HgLiPS₄ [I-4]
functional: r2SCAN meta-GGA
conduction-band effective mass: 0.57 m_0

GeH₂Rb [C2]
functional: r2SCAN+rVV10
conduction-band effective mass: 0.43 m_0

C6H16F2N4O2 [P1]
functional: r2SCAN+rVV10
conduction-band effective mass: 21.00 m_0

BaZnCrF7 [P21/c]
functional: r2SCAN+U
conduction-band effective mass: 15.00 m_0

Ba₂CaO₃ [P-3m1]
functional: r2SCAN meta-GGA
conduction-band effective mass: 0.54 m_0

HISeU [R3m]
functional: r2SCAN+rVV10
conduction-band effective mass: 2.40 m_0

C4H10N10O8P2Zn3 [C2/c]
functional: r2SCAN+rVV10
conduction-band effective mass: 0.82 m_0

Rb4Ca3H10 [I4/mmm]
functional: r2SCAN meta-GGA
conduction-band effective mass: 0.84 m_0

Cs3GaU3S8 [R-3m]
functional: r2SCAN+rVV10
conduction-band effective mass: 7.10 m_0

O₁₀Sr₄Zr₃ [I4/mmm]
functional: r2SCAN meta-GGA
conduction-band effective mass: 0.57 m_0

YAgO2 [R-3m]
functional: r2SCAN meta-GGA
conduction-band effective mass: 0.65 m_0

Bi₄Br₂O₉Po₂ [P4mm]
functional: r2SCAN+rVV10
conduction-band effective mass: 0.25 m_0

Br₄GaIn₂Tl [P2/m]
functional: r2SCAN+rVV10
conduction-band effective mass: 0.31 m_0

half-Heusler HfPdSn [F-43m]
functional: r2SCAN meta-GGA
conduction-band effective mass: 0.54 m_0

CuRbS₃Th [Cmcm]
functional: r2SCAN+rVV10
conduction-band effective mass: 1.10 m_0

GaNaS₃ [P2₁]
functional: r2SCAN meta-GGA
conduction-band effective mass: 0.58 m_0

Cu₂KS₄V [Ama2]
functional: r2SCAN meta-GGA
conduction-band effective mass: 4.50 m_0

O₂RbSc [P6₃/mmc]
functional: r2SCAN meta-GGA
conduction-band effective mass: 0.69 m_0

ordered Sr₀.₅Ca₀.₅O [R-3m]
functional: r2SCAN meta-GGA
conduction-band effective mass: 0.55 m_0

Ca₂Cl₃GeLaS₄ [Cmc2₁]
functional: r2SCAN meta-GGA
conduction-band effective mass: 0.81 m_0

MnSc₃Se₆ [R-3]
functional: r2SCAN meta-GGA
conduction-band effective mass: 1.70 m_0

YVO3 [Imma]
functional: r2SCAN+U
conduction-band effective mass: 4.20 m_0

Al₂PbS₄ [Cccm]
functional: r2SCAN meta-GGA
conduction-band effective mass: 0.72 m_0

LiNa₃O₅Ru [P-1]
functional: r2SCAN meta-GGA
conduction-band effective mass: 10.00 m_0

AgLi₂NpO₆ [C2/m]
functional: r2SCAN meta-GGA
remark: Its Ag is formally divalent, but has no moment here. Opposed spins weren't tried, and may lie lower and have a far wider gap, so this state and its values may be false
conduction-band effective mass: 1.20 m_0

Cs₃F₂O₃P [Fmm2]
functional: r2SCAN meta-GGA
conduction-band effective mass: 0.46 m_0

FeLi₄O₆Ru [C2]
functional: r2SCAN+U
conduction-band effective mass: 3.20 m_0

AuF₅Zn [P-1]
functional: r2SCAN meta-GGA
conduction-band effective mass: 3.20 m_0

Mn2I3Cl [C2/m]
functional: r2SCAN+U+rVV10
conduction-band effective mass: 1.60 m_0

I₂NbS₂ [C2/m]
functional: r2SCAN+rVV10
conduction-band effective mass: 1.00 m_0

C6H5N2NaO6 [C2]
functional: r2SCAN+rVV10
conduction-band effective mass: 16.00 m_0

AgAlO₄Si [I-4]
functional: r2SCAN meta-GGA
conduction-band effective mass: 0.47 m_0